Calculated properties

1. unsupported ultrathin film of rutile-phase TiO2 (P42/mnm) consisting of 6 cation planes parallel to (110), 2×1 cell, bare faces, 1 tantalum in place of titanium and 1 nitrogen in place of oxygen per 38 Å² cell, dopants in the middle layers: LDA on r²SCAN+rVV10 geometries (remark: not checked against measurements) solution energy (taking up monoclinic TaON and giving off rutile TiO2) 0.673 eV per Ta, magnitude of the change in the vacuum-level step ΔE_vac due to doping 0.13 eV